Simulation summary

When tetragonal Mo2AlRh (space group I4/mmm, tetragonal) is calculated with DFT (PBEsol) (remark: without LO-TO splitting), the top optical phonon is 333 cm⁻¹.
When trigonal Ba3FeBi2O9 (space group P-3m1, trigonal) (at 3 GPa) is calculated with PBEsol+DMFT, the largest lasting moment of a d shell in the paramagnet is 4.430 μB and the largest instantaneous moment of a d shell is 4.497 μB.
We ran DFT (PBEsol) on tetragonal SrAg2Se2 (space group I4/mmm, tetragonal) and found that its shear modulus (Hill average) is 19.68 GPa, its Young's modulus (Hill average) is 53.29 GPa, its elastic constant C11 is 101.5 GPa, its elastic constant C12 is 37.98 GPa and its elastic constant C13 is 40.85 GPa.
We ran DFT-LDA on trigonal Sn4Si3C (space group P3m1, trigonal) and found that its volume is 23.1 Å³ per atom.